Calculated properties

| Formula | Space group | System | Theory | Remark | Result |
|---|---|---|---|---|---|
| tetragonal tin(II) oxide | - | Si_i | HSE06 | - | dNN(Si–O) at q = +1 1.73 Å; dNN(Si–O) at q = 0 1.68 Å |
| *BH2 → *BH + *H over Mo(321) | - | - | RPBE//rev-vdW-DF2 | not checked against measurements | reaction energy for separately adsorbed reactants and products -0.14 eV |
| amorphous In-Zn-O with In:Zn = 1:1 | - | In atom (bonded to 5 O; 2.10 Å from the defect) at an O vacancy (charge +2; the missing O was bonded to 2 In and 1 Zn; nearest metals In at 2.0 Å, In at 2.1 Å, Zn at 2.8 Å, Zn at 3.3 Å and Zn at 3.5 Å) | r²SCAN | not checked against measurements; a learned potential made the glass; without the cell's charged background, about 0.2 eV higher per unit of positive charge; with the core hole its sign may differ | initial-state chemical shift of the In 1s binding energy from its mean in the defect-free film 0.03 eV; initial-state In 1s core-level binding energy shift relative to the same atom in the defect-free structure 0.28 eV |
| amorphous InGaZnO_x (In/Ga/Zn molar ratio 10/1/1) | - | In atom (bonded to 5 O; 2.26 Å from the defect) at an O vacancy holding one H (charge -1; as H on metal; the missing O was bonded to 3 In and 1 Zn; nearest metals In at 1.7 Å, In at 2.0 Å, In at 2.3 Å, In at 3.5 Å and In at 3.9 Å) | LAK on r2SCAN geometries | such values missed their lab check, which had only other elements; a learned potential made the glass; it may ionize in a larger cell; metals trap two of the electrons, and in HSE06 such forms are almost never as stable as charge +1 | ¹¹⁵In NQCC (C_Q) 292 MHz |
| bare Cu2O(111) | - | ordered monolayer of the carboxylic acid C12H24O2 (R-COOH → RCOO* + H*, R = undecyl, H* on a surface anion) | optB88-vdW on rev-vdW-DF2 geometries | this kind of calculation missed its lab check; a non-stoichiometric surface may be more stable; at one density or more, not every molecule is bonded to the surface; at one density or more, protons moved, so the layer isn't quite the equation's product; at one density or more, includes a rearrangement of the surface | energetically most favourable coverage on a per-molecule basis, of 3.23 and 4.84 3.23 molecules/nm² |
| gaseous YMeCl2 | - | - | PBE0-D3(BJ) | - | Y-C internuclear separation (center-ligand) 2.310 Å; Y-Cl internuclear separation (center-ligand) 2.452 Å; IAO atomic charge at the Y centre 1.38 e; net atomic charge of the central yttrium atom by Bader partitioning 2.12 e |
| amorphous In-Ga-Zn oxide (In:Ga:Zn = 1:2:1) | - | H atom (neighbours Ga at 1.74 Å (which has 3 O), In at 1.90 Å (5 O); nearest O at 2.46 and 2.52 Å) at an O vacancy holding one H (charge +1; as H on metal; the missing O was bonded to 1 In and 2 Ga; nearest metals Ga at 1.9 Å, In at 2.0 Å, Ga at 2.9 Å, In at 3.1 Å and Zn at 3.3 Å) | LAK on r2SCAN geometries | such values missed their lab check, which had only other elements; a learned potential made the glass; includes a lasting rearrangement of the glass | C_Q(²H) 0.077 MHz; quadrupolar asymmetry 0.02 |
| clean (111) surface of copper | - | reaction Zr(NMe2)4 → Zr(NMe2)3* + NMe2* (Zr(NMe2)4 = tetrakis(dimethylamido)zirconium), 0.88 nm² cell, gas at 10 Pa | transition-state theory on r2SCAN+rVV10 | this method missed its lab check on sticking probabilities; crowded by its periodic images | log10 of the forward prefactor in s⁻¹ at 250 °C, with the adsorbed state as the initial state 12.7; common logarithm of the forward reaction rate coefficient (per second, from the adsorbed state) at 250 °C 7.1 |
| S solute at the Σ7(21-30)[0001] STGB in hcp Ru | - | one solute atom per 0.61 nm² | GGA-PBEsol | only its sign in r2SCAN was checked against measurements; the host has moments that may be an artifact | Rice-Wang ΔW_sep per solute, no solute migration to a better surface site after cleavage (< 0 embrittling) -2.28 eV |
| orthorhombic antipolar HfO2 (space group No. 61, Pbca) containing aluminum on 18.8% of its cation sites and charge-balancing oxygen vacancies on 4.69% of its O sites | - | stress-free, one quasi-random Hf26Al6O61 cell | LDA | not checked against measurements | minimum pseudocubic lattice parameter 4.956 Å; intermediate pseudocubic lattice parameter 4.959 Å; largest pseudocubic lattice parameter 5.088 Å |
| the gas-phase reaction NbCl5 + HF → NbFCl4 + HCl | - | - | CCSD(T)//PBE0-D3(BJ) | not checked against measurements | ΔH_298K for the reaction -21.3 kJ mol⁻¹ |
| interstitial oxygen in amorphous InGaZnO4 | - | at a site where it rests at charge 0 as a peroxide ion, with O bonded to Ga at 1.86 Å, Ga at 2.25 Å, and O bonded to Zn at 1.92 Å | HISS | a learned potential made the glass; not checked against measurements, and a related check on crystals missed; a single hole may be bound too weakly; one site in one model; includes a lasting rearrangement of the glass | E_CBM - E(0/-) 1.60 eV; E_CBM - E(-/2-) 1.81 eV; E(0/-) - E_VBM 1.79 eV; E(-/2-) - E_VBM 1.59 eV |
| amorphous InGaZnO_x (In/Ga/Zn molar ratio 5/1/6) | - | O atom (neighbours In at 2.07 Å (which has 5 O), In at 2.16 Å (6 O), In at 2.20 Å (6 O)), defect-free, quenched sample 2 | HSE06 ΔSCF on r2SCAN geometries | not checked against measurements; a learned potential made the glass | ΔEB(O 1s) with respect to the pristine-film O average -0.33 eV |
| amorphous Al2O3 surface with an OH density of 7.2 nm⁻² | - | reaction O-H* + Mo(NtBu)2(NMe2)2 → O-Mo(NtBu)2(NMe2)* + HNMe2 (Mo(NtBu)2(NMe2)2 = bis(tert-butylimido)bis(dimethylamido)molybdenum) at a full inhibitor layer of bis(dimethylamino)dimethylsilane (bound by SiMe2(NMe2)2 + H* → SiC4H12N* + C2H7N; 1.8 per nm²), less one molecule per cell,, 1.11 nm² cell | r2SCAN+rVV10 | not checked against measurements; one patch of a glass that a learned potential made; the slab has a lower form; the top may be a constrained point on the way into the layer | saddle-point energy relative to the isolated reactants -0.61 eV; transition-state energy difference between the inhibited and uninhibited surfaces (inhibited − uninhibited, each at its best site) 0.57 eV |
| an antiparallel bilayer of PtS2 sliding from AbC AcB to AbC BaC stacking | - | at +4% biaxial strain, sites lettered from the bottom, anions in capitals | rev-vdW-DF2 | not checked against measurements; sensitive to the choice of valence shells | EDW (shear wall, FK model) 0.992 eV/nm; tensile domain wall energy (Frenkel-Kontorova model) 1.534 eV/nm; tensile domain wall thickness in the FK model 4.66 nm |
| the gas-phase ligand exchange HfCl4 + Al(C2H5)3 → Hf(C2H5)Cl3 + Al(C2H5)2Cl | - | - | r2SCAN-D4//ωB97X-D3(BJ) | not checked against measurements; a lower saddle may exist | relative enthalpy ΔH of the singlet TS in step 2 of 2 at 298 K (separated reactants as zero) -13.1 kJ mol⁻¹ |
| calcium interstitial in amorphous SiO2 | - | charge 0, mean over cells' lowest sites | PBEsol on r2SCAN geometries | not checked against measurements; a learned potential made the glass | insertion energy relative to bulk Ca -0.61 eV; formation energy with μ_Ca set to the energy of an isolated Ca atom -2.71 eV |
| polar Pca2₁ phase of HfO2 with 12.5 cat.% Eu and compensating vacancies on 3.12% of O sites | - | stress-free, one quasi-random Hf28Eu4O62 cell | LDA | - | orientationally averaged static dielectric constant, clamped cell 22.7; low-frequency dielectric constant along [100], the long axis, at constant strain 20.0; low-frequency dielectric constant along [010], clamped cell 23.3; static dielectric constant along the polar c axis at fixed strain 24.8 |
| aqueous cleavage of the Si-O bond of Si(OH)3-OSO2OH (a cluster model of SiO2 in sulfuric acid) by water | - | 3 further explicit waters, in pure water, associative path | PBE0-D3(BJ)/SMD//B3LYP-D4 | this method missed its lab check | Gibbs free energy of association of the separated reactants into the reactant complex at 25 °C -45.9 kJ mol⁻¹; ΔG‡(TS1) vs. separated reactants (Si–O formation, 25 °C) -19.2 kJ mol⁻¹; ΔG(INT) vs. separated reactants (adduct, 25 °C) -22.5 kJ mol⁻¹; G(TS2) − G(separated reactants) for Si–O bond breaking with H transfer at 25 °C -5.3 kJ mol⁻¹; free energy of the product complex with respect to the isolated reactants at 25 °C -54.1 kJ mol⁻¹ |
| Rh_5 cluster on α-cristobalite SiO2(101) with 4.9 Si-CH3 groups per nm² | - | lowest form found, unreacted with the surface | rev-vdW-DF2 | the same calculation in r2SCAN+rVV10 missed its lab check; rests on an intact structure that is metastable against reacting with the surface | formation energy per atom with respect to bulk metal 2.79 eV; binding energy per atom relative to free atoms (positive = bound) 3.32 eV; fragmentation energy into adsorbed clusters of 3 and 2 atoms 4.25 eV |
| gas-phase dissociative ionization e⁻ + GaH(OtBu) → Ga(OtBu) + H⁺ + 2 e⁻ | - | - | r2SCAN-D4//ωB97X-D3(BJ) | not checked against measurements | thermodynamic threshold (T = 0 K) 14.82 eV |
| bare m-ZrO2(-111) surface | - | surface Zr atom (bonded to 6 O, and to Cl of the adsorbate; 0.8 Å below the adsorbate-free surface's top heavy atom; one of 2 alike) beside reacted SiMe3Cl (split into C3H9Si (on O) and Cl (on Zr)), coverage 0.75 per nm² | r2SCAN ΔSCF on r2SCAN+rVV10 geometries | its lab check passed, but had no case like this; its calibration, in a metal, may not carry over; other products may be lower; less sure for a transition metal in a compound | Zr 3d5/2 binding energy (referenced to the vacuum level of the adsorbate-free surface, calibrated to one measured line) 186.69 eV |
| monoclinic hafnium dioxide | P2_1/c | Ru_Hf, net spin 2 μB at charge 0 and 1 μB at charge -1 | r²SCAN | this method missed its lab check | E(0/-) - E_VBM 2.22 eV; E_CBM - E(0/-) 2.36 eV |
| otherwise H-covered Si(001)-2×1 | - | reaction SiHCl3(g) → SiHCl2* + Cl* (dissociative adsorption; SiHCl2 goes to the Si atom and Cl to the Ga atom) at the two atoms of one dimer (bare Si and bare Ga), 2.36 nm² cell | transition-state theory on r2SCAN+rVV10 | this method missed its lab check on barriers | log10(k/s⁻¹) from the adsorbed state at 800 °C 9.8; log10(k/s⁻¹) from the adsorbed state at 1000 °C 10.1 |
| perovskite BaTiO3 with 2 Y for Ti and 1 O vacancy in 8 formula units | - | lowest arrangement found, stress-free, space group P1, pseudocubic axes a ≤ b ≤ c, single domain at 0 K and fixed strain | LDA | the same calculation in r2SCAN+rVV10 missed its lab check | effective dielectric constant along the c axis over a ±1 MV/cm field range 29.0; ΔPc at 1 MV/cm (E ∥ c, stiffer sense) 2.38 μC/cm2; charged energy density at 1 MV/cm along c, in the less polarisable sense 1.18 J/cm³; induced polarization at 1 MV/cm in the softer direction along the c axis 2.57 μC/cm2; volumetric energy density stored on charging to 1 MV/cm along c with the softer bias polarity 1.31 J/cm³ |
| COOH(ads) → CO(ads) + OH(ads) on RuAl(100) with Al termination | - | - | harmonic transition-state theory on r2SCAN+rVV10//rev-vdW-DF2 | the same calculation in rev-vdW-DF2 missed its lab check on barriers | log10 k_fwd (s⁻¹) at 200 °C 7.1; log10 k_fwd (s⁻¹) at 300 °C 8.1; log10 k_fwd (s⁻¹) at 400 °C 8.7; log10 of the reverse reaction rate per site in s⁻¹ at unit coverages and 300 °C 4.0 |
| polar Pca2₁ phase of HfO2 with 3.12 cat.% Sr and compensating vacancies on 1.56% of O sites | - | (111) film at +3% biaxial strain, one quasi-random Hf31SrO63 cell, uniform polarization reversal with oxygen crossing the cation planes, through Pbcm | GGA-PBEsol | not checked against measurements | ΔEsw (switching barrier) 169.1 meV per formula unit; energy difference between the reversed and initial states at fixed dopant positions -3.6 meV per formula unit; ferroelectric polarization Ps along c, half of the total reversal 2P_s 74.5 μC/cm2 |
| BH2Cl_ads on rhodium (111) | - | - | optB88-vdW//rev-vdW-DF2 | the same calculation in rev-vdW-DF2 missed its lab check; some starts fell apart, so it may be short-lived | adsorption energy (negative values indicate binding) -2.07 eV; reaction energy to form it from the gases BH3, HCl and H2 -3.03 eV |
| splitting of CH2NH2* into CH2* and NH2* on the C54-TiSi2(111) surface with silicon as the outermost layer | - | - | RPBE//rev-vdW-DF2 | - | activation barrier relative to the adsorbed reactant 1.27 eV |
| wurtzite aluminium nitride | - | C_Al, neutral, 1 unpaired electron, C relaxed off the site, 1e20 defects/cm³ | HSE06 (partly with r2SCAN force constants) + T-matrix and Boltzmann transport | the same calculation in r2SCAN missed its lab check; leaves out scattering by the defect's spin or reorientation | average phonon-defect scattering rate at 2 THz due to the mass difference only 0.034 ns⁻¹; average phonon-defect scattering rate at 3 THz due to the mass difference only 0.17 ns⁻¹; average phonon-defect scattering rate at 4 THz due to the mass difference only 0.52 ns⁻¹; average phonon-defect scattering rate at 6 THz due to the mass difference only 2.7 ns⁻¹; average phonon-defect scattering rate at 8 THz due to the mass difference only 16 ns⁻¹; average phonon-defect scattering rate at 12 THz due to the mass difference only 57 ns⁻¹ |
| Al3Ti | I4/mmm | free-standing 0.61 nm diameter [001] nanowire, D022 structure, 16 atoms per repeat, as Al12Ti4, 300 K, current along the wire | RPBE on rescaled r2SCAN geometries | not checked against measurements; partly reconstructed from the ideal cut | ballistic quantum conductance at ΔEF = -0.2 eV 1.74 G₀; ballistic quantum conductance at ΔEF = -0.1 eV 1.37 G₀; ballistic quantum conductance at ΔEF = +0.1 eV 1.50 G₀; ballistic quantum conductance at ΔEF = +0.2 eV 1.94 G₀ |
| 4H-carborundum | P6_3mc | Sr_Si, 4H polytype, quasi-cubic (k) Si site, charge -2, no free-carrier scattering, averaged over directions | r2SCAN + T-matrix and Boltzmann transport | this method missed its lab check on dopants that give free carriers; the defect's scattering is probably a little low; may not be converged in the phonon mesh; rough, as it's largely extrapolated to long waves | 300 K lattice thermal conductivity at a defect density of 1E21 cm-3 45.9 W/(m·K) |